ordered GaP₀.₅As₀.₂₅Sb₀.₂₅ in P222₁, #17, Te_As center, sublattice concentration 1/4 by DFT-r2SCAN => lattice constant a 5.759 Å, lattice constant b 11.33 Å, lattice constant c 5.733 Å, mean distance from the doped site to its 4 nearest neighbours 2.676 Å, change in volume per atom 2.345 %
Sr₂Pd₂Zn₃ in C2/m, #12, V_Zn× center (4-fold site), supercell size: 28 atoms, reference: pure elements by DFT-r2SCAN => defect formation energy 1.50 eV
Sb₂Se₂Te in R3̄m, #166, Mg_Sb center, sublattice concentration 1/14 by rVV10 (remark: doubtful) => substitution energy -1.44 eV
Au5Sn in R32 by mBEEF => density of states within about 0.4 eV of the Fermi level 0.261 states/eV per atom
In2AlAs2Sb in Cm by DFT-HSE06 => calculated smallest direct gap 0.741 eV, hole mass (harmonic mean over directions) 0.129 m_e
BiSbSe₃ in Pmn2₁, #31, nanosheet, layer count 1 by DFT (LDA) (remark: doubtful) => hole mass (harmonic mean over directions) 0.465 m_e
PtAg3Cu4 in Pmm2, Pd substituting for Cu (site 1 of 4), 12.5% Pd by optB88-vdW => density of states within about 0.4 eV of the Fermi level 0.321 states/eV per atom
WIr₃ in Pmmn, #59 by DFT-r2SCAN => density of states within about 0.2 eV of the Fermi level 0.566 states/eV per atom